Calculated properties

Formula, Symmetry, Theory, Result
AcBO3, R3m, "r²SCAN, for one domain at 0 K", size of the longitudinal piezoelectric coefficient d along c 17.5 pC/N
CeHf2O6, Pca21, "r²SCAN, for one domain at 0 K", size of the longitudinal piezoelectric coefficient d along c 5.4 pC/N
KNa(IO3)2, #146, "r²SCAN, for one domain at 0 K", size of the longitudinal piezoelectric coefficient d along c 50.2 pC/N
gallium phosphate, #82, "r²SCAN+rVV10, for one domain at 0 K", size of the longitudinal piezoelectric coefficient d along c 0.0 pC/N
Na2MgSnS4, I-42m, "r²SCAN, for one domain at 0 K", size of the longitudinal piezoelectric coefficient d along c 0.0 pC/N
K4Nb3SbO12, #160, "r²SCAN, for one domain at 0 K", size of the longitudinal piezoelectric coefficient d along c 6.1 pC/N
AlTaO4, I41md, "r²SCAN, for one domain at 0 K", size of the longitudinal piezoelectric coefficient d along c 2.5 pC/N
CaZnPCl, #186, "r²SCAN+rVV10, for one domain at 0 K", size of the longitudinal piezoelectric coefficient d along c 8.2 pC/N
Sm3TaO7, #40, "r²SCAN, for one domain at 0 K", size of the longitudinal piezoelectric coefficient d along c 38.6 pC/N
Na2BaSnS4, #122, "r²SCAN, for one domain at 0 K", size of the longitudinal piezoelectric coefficient d along c 0.0 pC/N
Rb2W4O13, P1, "r²SCAN, for one domain at 0 K", size of the longitudinal piezoelectric coefficient d along c 0.1 pC/N
BaSmO(BO3), #187, "r²SCAN, for one domain at 0 K", size of the longitudinal piezoelectric coefficient d along c 0.0 pC/N
hexagonal rubidium hexafluorogermanate, #186, "r²SCAN, for one domain at 0 K", size of the longitudinal piezoelectric coefficient d along c 1.1 pC/N
Ba3HBr5, #38, "r²SCAN+rVV10, for one domain at 0 K", size of the longitudinal piezoelectric coefficient d along c 12.0 pC/N
KSr2IO6, #148, a symmetry test for piezoelectricity, "size of the longitudinal piezoelectric coefficient d along c 0.0 pC/N; largest coupling of a longitudinal thickness vibration 0.0 %; largest longitudinal piezoelectric strain coefficient 0.0 pC/N; largest longitudinal piezoelectric stress coefficient 0.00 C/m²; largest transverse coefficient e31,f of a clamped film 0.00 C/m²; largest longitudinal piezoelectric voltage coefficient 0 mV m/N"
NaMg2Se2Cl, #36, "r²SCAN, for one domain at 0 K", size of the longitudinal piezoelectric coefficient d along c 18.2 pC/N